[Boltzmann equation in r2SCAN+U] wolframite-type nickel tungsten oxide: off-diagonal share of the phonon thermal conductivity at 300 K in an r2SCAN+U BTE calculation = 3.20 %, mean relative phonon linewidth at 300 K (r2SCAN+U) = 1.6 %
[Boltzmann equation in r2SCAN+U] MgFeCrO4 [Imma]: off-diagonal share of the phonon thermal conductivity at 300 K in an r2SCAN+U BTE calculation = 1.33 %, mean phonon Γ/ω at 300 K (r2SCAN+U BTE) = 0.90 %
[Boltzmann equation in r2SCAN+U] CrTaO4 [C2/m]: off-diagonal share of the phonon thermal conductivity at 300 K in an r2SCAN+U BTE calculation = 0.90 %, mean phonon Γ/ω at 300 K (r2SCAN+U BTE) = 0.90 %
[Boltzmann equation in r2SCAN+U+rVV10] zinc-blende cobaltous oxide: off-diagonal share of the phonon thermal conductivity at 300 K in an r2SCAN+U BTE calculation = 1.04 %, mean phonon Γ/ω at 300 K (r2SCAN+U BTE) = 0.46 %
[Boltzmann equation in r2SCAN+U] delafossite copper(I) gallium oxide: off-diagonal share of the phonon thermal conductivity at 300 K in an r2SCAN+U BTE calculation = 1.00 %, mean phonon Γ/ω at 300 K (r2SCAN+U BTE) = 1.90 %
[Boltzmann equation in r2SCAN+U] Cu3 O18 Se6 Tl2 [P-1]: off-diagonal share of the phonon thermal conductivity at 300 K in an r2SCAN+U BTE calculation = 22.00 %, mean relative phonon linewidth at 300 K (r2SCAN+U) = 3.4 %
[Boltzmann equation in r2SCAN+U] F6 Ge1 Ni1 [R-3]: off-diagonal share of the phonon thermal conductivity at 300 K in an r2SCAN+U BTE calculation = 3.31 %, mean relative phonon linewidth at 300 K (r2SCAN+U) = 2.0 %
[Boltzmann equation in r2SCAN+U+rVV10] TlMn2Cl6 [P-31m]: off-diagonal share of the phonon thermal conductivity at 300 K in an r2SCAN+U BTE calculation = 24.57 %, mean phonon Γ/ω at 300 K (r2SCAN+U BTE) = 7.14 %
[Boltzmann equation in r2SCAN+U+rVV10] O3 Sn1 Zr1 [R-3]: off-diagonal share of the phonon thermal conductivity at 300 K in an r2SCAN+U BTE calculation = 1.82 %, mean phonon Γ/ω at 300 K (r2SCAN+U BTE) = 2.10 %, Tr(κph)/3 at 300 K from the phonon Boltzmann equation at the r2SCAN+U level = 11.03 W m⁻¹ K⁻¹
[Boltzmann equation in r2SCAN+U] O5 Si1 V2 [Fddd]: off-diagonal share of the phonon thermal conductivity at 300 K in an r2SCAN+U BTE calculation = 6.87 %, mean phonon Γ/ω at 300 K (r2SCAN+U BTE) = 1.42 %
[Boltzmann equation in r2SCAN+U] Bi2 Ni1 O6 [P42/mnm]: off-diagonal share of the phonon thermal conductivity at 300 K in an r2SCAN+U BTE calculation = 3.00 %, mean phonon Γ/ω at 300 K (r2SCAN+U BTE) = 1.30 %
[Boltzmann equation in r2SCAN+U] Y3MoO6 [R-3]: off-diagonal share of the phonon thermal conductivity at 300 K in an r2SCAN+U BTE calculation = 2.98 %, mean relative phonon linewidth at 300 K (r2SCAN+U) = 1.1 %
[Boltzmann equation in r2SCAN+U] B1 Fe1 O4 Pb1 [Pnma]: off-diagonal share of the phonon thermal conductivity at 300 K in an r2SCAN+U BTE calculation = 11.25 %, mean relative phonon linewidth at 300 K (r2SCAN+U) = 2.7 %
[Boltzmann equation in r2SCAN+U] As2 Ba2 Cu1 O8 [C2/m]: off-diagonal share of the phonon thermal conductivity at 300 K in an r2SCAN+U BTE calculation = 9.74 %, mean phonon Γ/ω at 300 K (r2SCAN+U BTE) = 3.12 %
[Boltzmann equation in r2SCAN+U] Nb1 O4 V1 [C2/m]: off-diagonal share of the phonon thermal conductivity at 300 K in an r2SCAN+U BTE calculation = 4.96 %, mean phonon Γ/ω at 300 K (r2SCAN+U BTE) = 1.96 %
[Boltzmann equation in r2SCAN+U] Na4 Ni5 O10 [P-1]: off-diagonal share of the phonon thermal conductivity at 300 K in an r2SCAN+U BTE calculation = 6.03 %, mean relative phonon linewidth at 300 K (r2SCAN+U) = 1.3 %
[Boltzmann equation in r2SCAN+U] Ga4V2O9 [P-3c1]: off-diagonal share of the phonon thermal conductivity at 300 K in an r2SCAN+U BTE calculation = 16.78 %, mean phonon Γ/ω at 300 K (r2SCAN+U BTE) = 2.94 %
[Boltzmann equation in r2SCAN+U] Fe1 Mn1 O6 Y2 [P21/c]: off-diagonal share of the phonon thermal conductivity at 300 K in an r2SCAN+U BTE calculation = 14.99 %, mean relative phonon linewidth at 300 K (r2SCAN+U) = 2.9 %
[Boltzmann equation in r2SCAN+U] Sr5Cu2O8 [I4/mmm]: off-diagonal share of the phonon thermal conductivity at 300 K in an r2SCAN+U BTE calculation = 9.13 %, κL,max/κL,min (r2SCAN+U, 300 K) = 1.2, r2SCAN+U phonon thermal conductivity at 300 K in the direction of poorest heat conduction = 4.52 W m⁻¹ K⁻¹, mean relative phonon linewidth at 300 K (r2SCAN+U) = 2.5 %, Tr(κph)/3 at 300 K from the phonon Boltzmann equation at the r2SCAN+U level = 4.81 W m⁻¹ K⁻¹
[Boltzmann equation in r2SCAN+U] Cu2CoB2O6 [P21/c]: off-diagonal share of the phonon thermal conductivity at 300 K in an r2SCAN+U BTE calculation = 13.94 %, mean phonon Γ/ω at 300 K (r2SCAN+U BTE) = 2.17 %
[Boltzmann equation in r2SCAN+U] Ag2 Ca1 O4 [I41/a]: off-diagonal share of the phonon thermal conductivity at 300 K in an r2SCAN+U BTE calculation = 2.66 %, ratio of κph along the most conductive direction to that along the least conductive (300 K, Boltzmann equation, r²SCAN+U) = 1.12, minimum over directions of the lattice thermal conductivity κl at 300 K from Boltzmann transport using r2SCAN with a Hubbard U correction = 10.93 W m⁻¹ K⁻¹, mean phonon Γ/ω at 300 K (r2SCAN+U BTE) = 1.10 %, average lattice thermal conductivity at 300 K (r2SCAN+U) = 11.4 W m⁻¹ K⁻¹
[Boltzmann equation in r2SCAN+U] Ge2 Mn1 O6 Sr1 [C2/c]: off-diagonal share of the phonon thermal conductivity at 300 K in an r2SCAN+U BTE calculation = 9.29 %, mean phonon Γ/ω at 300 K (r2SCAN+U BTE) = 2.00 %
[Boltzmann equation in r2SCAN+U] Ca2 Cu1 O8 Sb2 [C2/m]: off-diagonal share of the phonon thermal conductivity at 300 K in an r2SCAN+U BTE calculation = 4.00 %, mean phonon Γ/ω at 300 K (r2SCAN+U BTE) = 1.80 %
[Boltzmann equation in r2SCAN+U] Gd1 Ge2 Mn1 O7 [Cmme]: off-diagonal share of the phonon thermal conductivity at 300 K in an r2SCAN+U BTE calculation = 4.97 %, mean phonon Γ/ω at 300 K (r2SCAN+U BTE) = 1.30 %
[Boltzmann equation in r2SCAN+U+rVV10] Ca1 Cu2 O4 [I41/a]: off-diagonal share of the phonon thermal conductivity at 300 K in an r2SCAN+U BTE calculation = 1.66 %, minimum over directions of the lattice thermal conductivity κl at 300 K from Boltzmann transport using r2SCAN with a Hubbard U correction = 17.09 W m⁻¹ K⁻¹, ratio of κph along the most conductive direction to that along the least conductive (300 K, Boltzmann equation, r²SCAN+U) = 1.30, mean phonon Γ/ω at 300 K (r2SCAN+U BTE) = 0.90 %, Tr(κph)/3 at 300 K from the phonon Boltzmann equation at the r2SCAN+U level = 18.82 W m⁻¹ K⁻¹
[Boltzmann equation in r2SCAN+U] LN-type zinc metatitanate: off-diagonal share of the phonon thermal conductivity at 300 K in an r2SCAN+U BTE calculation = 10.93 %, ratio of κph along the most conductive direction to that along the least conductive (300 K, Boltzmann equation, r²SCAN+U) = 1.11, minimum over directions of the lattice thermal conductivity κl at 300 K from Boltzmann transport using r2SCAN with a Hubbard U correction = 5.37 W m⁻¹ K⁻¹, mean phonon Γ/ω at 300 K (r2SCAN+U BTE) = 3.32 %, Tr(κph)/3 at 300 K from the phonon Boltzmann equation at the r2SCAN+U level = 5.56 W m⁻¹ K⁻¹
[Boltzmann equation in r2SCAN+U] Ca2 O8 V3 [C2/m]: off-diagonal share of the phonon thermal conductivity at 300 K in an r2SCAN+U BTE calculation = 10.10 %, mean relative phonon linewidth at 300 K (r2SCAN+U) = 3.5 %
[Boltzmann equation in r2SCAN+U] ZnPt3O6 [Cmmm]: off-diagonal share of the phonon thermal conductivity at 300 K in an r2SCAN+U BTE calculation = 0.97 %, ratio of κph along the most conductive direction to that along the least conductive (300 K, Boltzmann equation, r²SCAN+U) = 1.68, minimum over directions of the lattice thermal conductivity κl at 300 K from Boltzmann transport using r2SCAN with a Hubbard U correction = 16.47 W m⁻¹ K⁻¹, mean phonon Γ/ω at 300 K (r2SCAN+U BTE) = 1.32 %, average lattice thermal conductivity at 300 K (r2SCAN+U) = 22.1 W m⁻¹ K⁻¹
[Boltzmann equation in r2SCAN+U] Cr2 O8 Se1 Sn1 [Cmmm]: off-diagonal share of the phonon thermal conductivity at 300 K in an r2SCAN+U BTE calculation = 1.00 %, mean phonon Γ/ω at 300 K (r2SCAN+U BTE) = 0.80 %
[Boltzmann equation in r2SCAN+U] Au2 Ba1 O4 [I41/a]: off-diagonal share of the phonon thermal conductivity at 300 K in an r2SCAN+U BTE calculation = 1.90 %, ratio of κph along the most conductive direction to that along the least conductive (300 K, Boltzmann equation, r²SCAN+U) = 1.23, minimum over directions of the lattice thermal conductivity κl at 300 K from Boltzmann transport using r2SCAN with a Hubbard U correction = 10.74 W m⁻¹ K⁻¹, mean relative phonon linewidth at 300 K (r2SCAN+U) = 1.5 %, average lattice thermal conductivity at 300 K (r2SCAN+U) = 11.55 W m⁻¹ K⁻¹
[Boltzmann equation in r2SCAN+U] Ba3 Fe2 O6 [I4/mmm]: off-diagonal share of the phonon thermal conductivity at 300 K in an r2SCAN+U BTE calculation = 7.68 %, mean relative phonon linewidth at 300 K (r2SCAN+U) = 3.1 %
[Boltzmann equation in r2SCAN+U] O9 Sr1 V4 [P4/n]: off-diagonal share of the phonon thermal conductivity at 300 K in an r2SCAN+U BTE calculation = 6.39 %, mean phonon Γ/ω at 300 K (r2SCAN+U BTE) = 1.27 %